First-principles data

Crystal & Case & Theory & Remark & Isotropic ⁷³Ge hyperfine constant [MHz] & ⁷³Ge anisotropic hf coupling A_aniso (A∥ = A_iso + 2A_aniso) [MHz] \\
\hline
zinc-blende Si₀.₅Ge₀.₅ & Cu(Si), an ordered alloy, charge -2, spin 1/2, about Cs symmetry, nucleus: Ge with 1 Cu at 2.36 Å and 3 Si at 2.38 to 2.41 Å, with the most spin & r²SCAN on HSE06 geometries & the isotropic part lacks core polarization & -80.0 & -9.47 \\